Computed values

With HSE06 + spin-orbit coupling, we obtain for conduction-band electrons in Cu2InGaTe4 [I-4, tetragonal] a thermoelectric power (TEP) at 900 K with doping of 1e+18 per cubic centimetre of -506 μV/K, a thermoelectric power (TEP) at 900 K with doping of 1e+19 per cubic centimetre of -329 μV/K, a thermoelectric power (TEP) at 900 K with doping of 1e+20 per cubic centimetre of -204 μV/K and a thermoelectric power (TEP) at 900 K with doping of 1e+21 per cubic centimetre of -101 μV/K.
With r2SCAN + spin-orbit coupling, we obtain for holes in Ba2YAuO6 [Fm-3m] a thermoelectric power (TEP) at 900 K with doping of 1e+18 per cubic centimetre of 848 μV/K, a thermoelectric power (TEP) at 900 K with doping of 1e+19 per cubic centimetre of 650 μV/K, a thermoelectric power (TEP) at 900 K with doping of 1e+20 per cubic centimetre of 452 μV/K and a thermoelectric power (TEP) at 900 K with doping of 1e+21 per cubic centimetre of 256 μV/K.
With HSE06 + spin-orbit coupling, we obtain for holes in BaTiSi3O9 [P-6c2] a thermoelectric power (TEP) at 900 K with doping of 1e+18 per cubic centimetre of 796 μV/K, a thermoelectric power (TEP) at 900 K with doping of 1e+19 per cubic centimetre of 598 μV/K, a thermoelectric power (TEP) at 900 K with doping of 1e+20 per cubic centimetre of 399 μV/K and a thermoelectric power (TEP) at 900 K with doping of 1e+21 per cubic centimetre of 202 μV/K.
Calculations on conduction-band electrons in lead zirconate (PbZrO3) [R-3c, rhombohedral] with HSE06 + spin-orbit coupling yield a thermoelectric power (TEP) at 900 K with doping of 1e+18 per cubic centimetre of -664 μV/K, a thermoelectric power (TEP) at 900 K with doping of 1e+19 per cubic centimetre of -466 μV/K, a thermoelectric power (TEP) at 900 K with doping of 1e+20 per cubic centimetre of -274 μV/K and a thermoelectric power (TEP) at 900 K with doping of 1e+21 per cubic centimetre of -121 μV/K.
With HSE06 + spin-orbit coupling, we obtain for electrons in GaNbO4 [C2/m] a thermoelectric power (TEP) at 900 K with doping of 1e+18 per cubic centimetre of -775 μV/K, a thermoelectric power (TEP) at 900 K with doping of 1e+19 per cubic centimetre of -576 μV/K, a thermoelectric power (TEP) at 900 K with doping of 1e+20 per cubic centimetre of -379 μV/K and a thermoelectric power (TEP) at 900 K with doping of 1e+21 per cubic centimetre of -187 μV/K.
With r2SCAN + spin-orbit coupling, we obtain for conduction-band electrons in gallium oxide (Ga2O3) [Pbcn, orthorhombic] a thermoelectric power (TEP) at 900 K with doping of 1e+18 per cubic centimetre of -454 μV/K, a thermoelectric power (TEP) at 900 K with doping of 1e+19 per cubic centimetre of -260 μV/K and a thermoelectric power (TEP) at 900 K with doping of 1e+20 per cubic centimetre of -99 μV/K.
Calculations on conduction-band electrons in cesium hexafluorogermanate (Cs2GeF6) [Fm-3m, cubic] with r2SCAN + spin-orbit coupling yield a thermoelectric power (TEP) at 900 K with doping of 1e+18 per cubic centimetre of -571 μV/K, a thermoelectric power (TEP) at 900 K with doping of 1e+19 per cubic centimetre of -374 μV/K and a thermoelectric power (TEP) at 900 K with doping of 1e+20 per cubic centimetre of -187 μV/K.
With HSE06 + spin-orbit coupling, we obtain for holes in CaSn2O5 [Cmcm] a thermoelectric power (TEP) at 900 K with doping of 1e+18 per cubic centimetre of 819 μV/K, a thermoelectric power (TEP) at 900 K with doping of 1e+19 per cubic centimetre of 621 μV/K, a thermoelectric power (TEP) at 900 K with doping of 1e+20 per cubic centimetre of 423 μV/K and a thermoelectric power (TEP) at 900 K with doping of 1e+21 per cubic centimetre of 224 μV/K.
With r2SCAN + spin-orbit coupling, we obtain for holes in the valence band of stannite Cu2HgSiTe4 (remark: The undoped crystal's own electrons and holes change the coefficient by 10 μV/K or more up to 10¹⁸ per cm³ at 300 K, up to 10¹⁹ at 600 K and up to 10²⁰ at 900 K, and the second set's often at heavier doping and lower temperature too. Those values, of which some even have their sign reversed, hang on the gap, and on giving electrons and holes the same relaxation time. r2SCAN usually makes a gap too narrow. HSE06 gives these bands a gap of 0.65 eV) a thermoelectric power (TEP) at 900 K with doping of 1e+18 per cubic centimetre of -84 μV/K, a thermoelectric power (TEP) at 900 K with doping of 1e+19 per cubic centimetre of -20 μV/K, a thermoelectric power (TEP) at 900 K with doping of 1e+20 per cubic centimetre of 192 μV/K and a thermoelectric power (TEP) at 900 K with doping of 1e+21 per cubic centimetre of 101 μV/K.
Calculations on conduction-band electrons in LaAlTeO6 [P-31c, trigonal] with r2SCAN + spin-orbit coupling yield a thermoelectric power (TEP) at 900 K with doping of 1e+18 per cubic centimetre of -628 μV/K, a thermoelectric power (TEP) at 900 K with doping of 1e+19 per cubic centimetre of -430 μV/K, a thermoelectric power (TEP) at 900 K with doping of 1e+20 per cubic centimetre of -242 μV/K and a thermoelectric power (TEP) at 900 K with doping of 1e+21 per cubic centimetre of -103 μV/K.
With HSE06 + spin-orbit coupling, we obtain for conduction-band electrons in ThB2O5 [C2/c, monoclinic] a thermoelectric power (TEP) at 900 K with doping of 1e+18 per cubic centimetre of -685 μV/K, a thermoelectric power (TEP) at 900 K with doping of 1e+19 per cubic centimetre of -488 μV/K, a thermoelectric power (TEP) at 900 K with doping of 1e+20 per cubic centimetre of -295 μV/K and a thermoelectric power (TEP) at 900 K with doping of 1e+21 per cubic centimetre of -130 μV/K.
Calculations on holes in BaPdS2 [Cmcm] with HSE06 + spin-orbit coupling yield a thermoelectric power (TEP) at 900 K with doping of 1e+18 per cubic centimetre of 682 μV/K, a thermoelectric power (TEP) at 900 K with doping of 1e+19 per cubic centimetre of 551 μV/K, a thermoelectric power (TEP) at 900 K with doping of 1e+20 per cubic centimetre of 353 μV/K and a thermoelectric power (TEP) at 900 K with doping of 1e+21 per cubic centimetre of 156 μV/K.
Calculations on holes in the valence band of MgZnO2 [Pmc2_1, orthorhombic] with HSE06 + spin-orbit coupling yield a thermoelectric power (TEP) at 900 K with doping of 1e+18 per cubic centimetre of 858 μV/K, a thermoelectric power (TEP) at 900 K with doping of 1e+19 per cubic centimetre of 660 μV/K, a thermoelectric power (TEP) at 900 K with doping of 1e+20 per cubic centimetre of 462 μV/K and a thermoelectric power (TEP) at 900 K with doping of 1e+21 per cubic centimetre of 267 μV/K.
With HSE06 + spin-orbit coupling, we obtain for holes in half-Heusler ScPdBi [F-43m] a thermoelectric power (TEP) at 900 K with doping of 1e+18 per cubic centimetre of 8 μV/K, a thermoelectric power (TEP) at 900 K with doping of 1e+19 per cubic centimetre of 39 μV/K, a thermoelectric power (TEP) at 900 K with doping of 1e+20 per cubic centimetre of 151 μV/K and a thermoelectric power (TEP) at 900 K with doping of 1e+21 per cubic centimetre of 63 μV/K.
With r2SCAN + spin-orbit coupling, we obtain for holes in the valence band of strontium yttrium oxide (SrY2O4) [Fd-3m, cubic] a thermoelectric power (TEP) at 900 K with doping of 1e+18 per cubic centimetre of 836 μV/K, a thermoelectric power (TEP) at 900 K with doping of 1e+19 per cubic centimetre of 637 μV/K, a thermoelectric power (TEP) at 900 K with doping of 1e+20 per cubic centimetre of 439 μV/K and a thermoelectric power (TEP) at 900 K with doping of 1e+21 per cubic centimetre of 241 μV/K.
Calculations on holes in the valence band of chalcopyrite zinc germanium nitride with HSE06 + spin-orbit coupling yield a thermoelectric power (TEP) at 900 K with doping of 1e+18 per cubic centimetre of 773 μV/K, a thermoelectric power (TEP) at 900 K with doping of 1e+19 per cubic centimetre of 575 μV/K, a thermoelectric power (TEP) at 900 K with doping of 1e+20 per cubic centimetre of 380 μV/K and a thermoelectric power (TEP) at 900 K with doping of 1e+21 per cubic centimetre of 201 μV/K.
With r2SCAN + spin-orbit coupling, we obtain for conduction-band electrons in strontium metatantalate (SrTa2O6) [C2/m, monoclinic] a thermoelectric power (TEP) at 900 K with doping of 1e+18 per cubic centimetre of -758 μV/K, a thermoelectric power (TEP) at 900 K with doping of 1e+19 per cubic centimetre of -560 μV/K, a thermoelectric power (TEP) at 900 K with doping of 1e+20 per cubic centimetre of -364 μV/K and a thermoelectric power (TEP) at 900 K with doping of 1e+21 per cubic centimetre of -180 μV/K.
Calculations on conduction-band electrons in HfTi2Ni2Pd2As4 [Pm, monoclinic] with r2SCAN + spin-orbit coupling (remark: The undoped crystal's own electrons and holes change the coefficient by 10 μV/K or more up to 10²¹ per cm³ at 300 K, up to 10²¹ at 600 K and up to 10²¹ at 900 K, and the second set's often at heavier doping and lower temperature too. Those values, of which some even have their sign reversed, hang on the overlap, and on giving electrons and holes the same relaxation time. r2SCAN can close a real gap. HSE06 gives these bands no gap) yield a thermoelectric power (TEP) at 900 K with doping of 1e+18 per cubic centimetre of 7 μV/K, a thermoelectric power (TEP) at 900 K with doping of 1e+19 per cubic centimetre of 6 μV/K, a thermoelectric power (TEP) at 900 K with doping of 1e+20 per cubic centimetre of 3 μV/K and a thermoelectric power (TEP) at 900 K with doping of 1e+21 per cubic centimetre of -32 μV/K.
Calculations on conduction-band electrons in NaNiIO6 [P312, trigonal] with HSE06 + spin-orbit coupling yield a thermoelectric power (TEP) at 900 K with doping of 1e+18 per cubic centimetre of -817 μV/K, a thermoelectric power (TEP) at 900 K with doping of 1e+19 per cubic centimetre of -619 μV/K, a thermoelectric power (TEP) at 900 K with doping of 1e+20 per cubic centimetre of -420 μV/K and a thermoelectric power (TEP) at 900 K with doping of 1e+21 per cubic centimetre of -223 μV/K.
Calculations on holes in the valence band of Al(SO4)(OH) [C2/c, monoclinic] with r2SCAN + spin-orbit coupling yield a thermoelectric power (TEP) at 900 K with doping of 1e+18 per cubic centimetre of 816 μV/K, a thermoelectric power (TEP) at 900 K with doping of 1e+19 per cubic centimetre of 617 μV/K, a thermoelectric power (TEP) at 900 K with doping of 1e+20 per cubic centimetre of 419 μV/K and a thermoelectric power (TEP) at 900 K with doping of 1e+21 per cubic centimetre of 221 μV/K.
With r2SCAN + spin-orbit coupling, we obtain for conduction-band electrons in Sr6Y2Al4O15 [C2, monoclinic] a thermoelectric power (TEP) at 900 K with doping of 1e+18 per cubic centimetre of -533 μV/K, a thermoelectric power (TEP) at 900 K with doping of 1e+19 per cubic centimetre of -336 μV/K and a thermoelectric power (TEP) at 900 K with doping of 1e+20 per cubic centimetre of -155 μV/K.
With r2SCAN + spin-orbit coupling, we obtain for conduction-band electrons in lithium perchlorate (LiClO4) [Pnma, orthorhombic] a thermoelectric power (TEP) at 900 K with doping of 1e+18 per cubic centimetre of -625 μV/K, a thermoelectric power (TEP) at 900 K with doping of 1e+19 per cubic centimetre of -428 μV/K, a thermoelectric power (TEP) at 900 K with doping of 1e+20 per cubic centimetre of -237 μV/K and a thermoelectric power (TEP) at 900 K with doping of 1e+21 per cubic centimetre of -92 μV/K.
Calculations on conduction-band electrons in KAuSe2 [P4/mbm, tetragonal] with r2SCAN + spin-orbit coupling (remark: The undoped crystal's own electrons and holes change the coefficient by 10 μV/K or more up to 10¹⁹ per cm³ at 900 K, and the second set's often at heavier doping and lower temperature too. Those values hang on the gap, and on giving electrons and holes the same relaxation time. r2SCAN usually makes a gap too narrow. HSE06 gives these bands a gap of 1.60 eV) yield a thermoelectric power (TEP) at 900 K with doping of 1e+18 per cubic centimetre of -472 μV/K, a thermoelectric power (TEP) at 900 K with doping of 1e+19 per cubic centimetre of -577 μV/K, a thermoelectric power (TEP) at 900 K with doping of 1e+20 per cubic centimetre of -390 μV/K and a thermoelectric power (TEP) at 900 K with doping of 1e+21 per cubic centimetre of -194 μV/K.
Calculations on holes in the valence band of BaS4O13 [C2/c, monoclinic] with HSE06 + spin-orbit coupling (remark: The holes are so heavy that they may hop rather than move in bands, which the calculation assumes) yield a thermoelectric power (TEP) at 900 K with doping of 1e+18 per cubic centimetre of 831 μV/K, a thermoelectric power (TEP) at 900 K with doping of 1e+19 per cubic centimetre of 632 μV/K, a thermoelectric power (TEP) at 900 K with doping of 1e+20 per cubic centimetre of 434 μV/K and a thermoelectric power (TEP) at 900 K with doping of 1e+21 per cubic centimetre of 232 μV/K.
With r2SCAN + spin-orbit coupling, we obtain for holes in the valence band of AgSc(SeO4)2 [C2/m, monoclinic] (remark: The holes are so heavy that they may hop rather than move in bands, which the calculation assumes) a thermoelectric power (TEP) at 900 K with doping of 1e+18 per cubic centimetre of 799 μV/K, a thermoelectric power (TEP) at 900 K with doping of 1e+19 per cubic centimetre of 601 μV/K, a thermoelectric power (TEP) at 900 K with doping of 1e+20 per cubic centimetre of 402 μV/K and a thermoelectric power (TEP) at 900 K with doping of 1e+21 per cubic centimetre of 199 μV/K.
Calculations on holes in the valence band of SrLa2O4 [Fd-3m, cubic] with r2SCAN + spin-orbit coupling (remark: The holes are so heavy that they may hop rather than move in bands, which the calculation assumes) yield a thermoelectric power (TEP) at 900 K with doping of 1e+18 per cubic centimetre of 898 μV/K, a thermoelectric power (TEP) at 900 K with doping of 1e+19 per cubic centimetre of 700 μV/K, a thermoelectric power (TEP) at 900 K with doping of 1e+20 per cubic centimetre of 502 μV/K and a thermoelectric power (TEP) at 900 K with doping of 1e+21 per cubic centimetre of 304 μV/K.
Calculations on holes in the valence band of SiAsS3 [C2/m, monoclinic] with HSE06 + spin-orbit coupling yield a thermoelectric power (TEP) at 900 K with doping of 1e+18 per cubic centimetre of 734 μV/K, a thermoelectric power (TEP) at 900 K with doping of 1e+19 per cubic centimetre of 536 μV/K, a thermoelectric power (TEP) at 900 K with doping of 1e+20 per cubic centimetre of 338 μV/K and a thermoelectric power (TEP) at 900 K with doping of 1e+21 per cubic centimetre of 147 μV/K.
With HSE06 + spin-orbit coupling, we obtain for conduction-band electrons in LaMgAuP2 [P3m1, trigonal] a thermoelectric power (TEP) at 900 K with doping of 1e+18 per cubic centimetre of -319 μV/K, a thermoelectric power (TEP) at 900 K with doping of 1e+19 per cubic centimetre of -476 μV/K, a thermoelectric power (TEP) at 900 K with doping of 1e+20 per cubic centimetre of -290 μV/K and a thermoelectric power (TEP) at 900 K with doping of 1e+21 per cubic centimetre of -124 μV/K.
With HSE06 + spin-orbit coupling, we obtain for holes in CuIn3P2S2 [P-4m2] a thermoelectric power (TEP) at 900 K with doping of 1e+18 per cubic centimetre of 662 μV/K, a thermoelectric power (TEP) at 900 K with doping of 1e+19 per cubic centimetre of 528 μV/K, a thermoelectric power (TEP) at 900 K with doping of 1e+20 per cubic centimetre of 331 μV/K and a thermoelectric power (TEP) at 900 K with doping of 1e+21 per cubic centimetre of 143 μV/K.
With HSE06 + spin-orbit coupling, we obtain for holes in Zn3BeS4 [R3m] a thermoelectric power (TEP) at 900 K with doping of 1e+18 per cubic centimetre of 694 μV/K, a thermoelectric power (TEP) at 900 K with doping of 1e+19 per cubic centimetre of 496 μV/K, a thermoelectric power (TEP) at 900 K with doping of 1e+20 per cubic centimetre of 303 μV/K and a thermoelectric power (TEP) at 900 K with doping of 1e+21 per cubic centimetre of 140 μV/K.
With HSE06 + spin-orbit coupling, we obtain for holes in the valence band of LaPdSbO6 [P-31c, trigonal] (remark: The holes are so heavy that they may hop rather than move in bands, which the calculation assumes) a thermoelectric power (TEP) at 900 K with doping of 1e+18 per cubic centimetre of 870 μV/K, a thermoelectric power (TEP) at 900 K with doping of 1e+19 per cubic centimetre of 672 μV/K, a thermoelectric power (TEP) at 900 K with doping of 1e+20 per cubic centimetre of 474 μV/K and a thermoelectric power (TEP) at 900 K with doping of 1e+21 per cubic centimetre of 274 μV/K.
With HSE06 + spin-orbit coupling, we obtain for electrons in Sr3In2O6 [I4/mmm] a thermoelectric power (TEP) at 900 K with doping of 1e+18 per cubic centimetre of -518 μV/K, a thermoelectric power (TEP) at 900 K with doping of 1e+19 per cubic centimetre of -322 μV/K and a thermoelectric power (TEP) at 900 K with doping of 1e+20 per cubic centimetre of -145 μV/K.